DFT results

When SrCaPb2O6 [I-42m] is calculated with optB88-vdW (remark: doubtful), the hole effective mass m_h* harmonically averaged over directions is 1.179 m_e.
We ran GGA-PBE on a freestanding sheet of cadmium(II) fluoride (uniaxial Δa/a_0 = +3.2%, with a the shortest lattice vector) (remark: doubtful) and found that its hole effective mass m_h* harmonically averaged over directions is 2.145 m_e.
We ran GFN1-xTB (tight binding) on Si2CGe [I-42d] (+2% biaxial strain in the (001) plane, other dimensions held) (remark: doubtful) and found that its hole effective mass m_h* harmonically averaged over directions is 0.609 m_e.
We ran GGA-PBE on PbHgZn2Te4 [Cm] and found that its hole effective mass m_h* harmonically averaged over directions is 0.262 m_e.
When monoclinic TiZrPbCaO₆ [#6] ((010) biaxial strain, ε_∥ = +3%, ε_⊥ = 0) is calculated with SCAN (remark: doubtful), the hole effective mass m_h* harmonically averaged over directions is 1.701 m_e.
We ran MS2 on TlPbI3 [Pm-3m] and found that its hole effective mass m_h* harmonically averaged over directions is 0.108 m_e, its G_VRH is 6.35 GPa, its Hill-averaged Young's modulus is 17.01 GPa, its C11 is 44.65 GPa and its C12 is 4.00 GPa.
We ran GGA-PBEsol on Ga3AlSbAs3 [Pm] (remark: doubtful: the gap is so narrow that the bands may be inverted) and found that its hole effective mass m_h* harmonically averaged over directions is 0.068 m_e.
When orthorhombic NbBiCa₂O₆ [#25] is calculated with GGA-PBEsol (remark: doubtful), the hole effective mass m_h* harmonically averaged over directions is 1.172 m_e.
We ran rev-vdW-DF2 on a freestanding sheet of gallium(II) telluride and found that its hole effective mass m_h* harmonically averaged over directions is 1.962 m_e.
We ran LDA on rhombohedral AlIn₂ScO₆ [#146] (remark: doubtful) and found that its hole effective mass m_h* harmonically averaged over directions is 2.190 m_e.
When monoclinic GeSi₂ [#12] (+1.5% uniaxial strain parallel to [100]) is calculated with GGA-PBE, the hole effective mass m_h* harmonically averaged over directions is 0.175 m_e, the ΔE vs. the undeformed cell is 2.084 meV/atom and the tension-positive uniaxial stress is 2.072 GPa.
When a freestanding sheet of GaIn₃Te₂Se₂ (in-plane uniaxial ε = +2%, ⊥ shortest lattice translation) is calculated with PBE+D3, the hole effective mass m_h* harmonically averaged over directions is 0.234 m_e.
When orthorhombic GeSiO₄ [#65] (at a pressure of 6 GPa) is calculated with GGA-PBE, the hole effective mass m_h* harmonically averaged over directions is 1.285 m_e.
When a freestanding sheet of Ga₄TeSe₂S is calculated with GGA-PBEsol, the hole effective mass m_h* harmonically averaged over directions is 0.203 m_e.
We ran GGA-PBEsol on rhombohedral CdZnGeSiO₆ [#146] (+2% uniaxial strain parallel to [0001]) (remark: doubtful) and found that its hole effective mass m_h* harmonically averaged over directions is 2.214 m_e.
We ran GGA-PBEsol on a freestanding sheet of bismuth(III) selenide (remark: doubtful: two programs disagree under PBEsol) and found that its hole effective mass m_h* harmonically averaged over directions is 0.775 m_e.
We ran TPSS on monoclinic SnSiO₄ [#14] (+1% uniaxial strain parallel to [100]) and found that its hole effective mass m_h* harmonically averaged over directions is 1.427 m_e, its ΔE vs. the undeformed cell is 0.670 meV/atom and its tension-positive uniaxial stress is 2.435 GPa.
We ran rSCAN on WMo3S8 [Pmm2] and found that its hole effective mass m_h* harmonically averaged over directions is 0.735 m_e.
When tetragonal TlCsIBr [#123] is calculated with LDA, the hole effective mass m_h* harmonically averaged over directions is 0.418 m_e, the G_VRH is 6.60 GPa and the Hill-averaged Young's modulus is 17.67 GPa.
When orthorhombic calcium titanium oxide (under biaxial strain of -1% in the (001) plane) is calculated with GGA-PBEsol, the hole effective mass m_h* harmonically averaged over directions is 0.738 m_e, the ΔE vs. the undeformed cell is 2.481 meV/atom and the mean in-plane normal stress in the tension-positive convention is -3.556 GPa.
When trigonal MoW₃S₃Se₅ [#156] (under biaxial strain of -3.6% in the (0001) plane) is calculated with vdW-DF-cx (remark: doubtful), the hole effective mass m_h* harmonically averaged over directions is 1.768 m_e.
When Al2TaNbO8 [Imm2] is calculated with GGA-PBEsol, the hole effective mass m_h* harmonically averaged over directions is 1.783 m_e.
When β-lead monoxide (+2.25% shear, axes [001] and [100]) is calculated with PBE+D3(BJ), the hole effective mass m_h* harmonically averaged over directions is 2.084 m_e, the ΔE vs. the undeformed cell is 0.241 meV/atom and the shear stress is 0.173 GPa.
We ran SCAN on orthorhombic VTaO₅ [#31] (constrained to the TaNbO₅ lattice) and found that its hole effective mass m_h* harmonically averaged over directions is 2.448 m_e.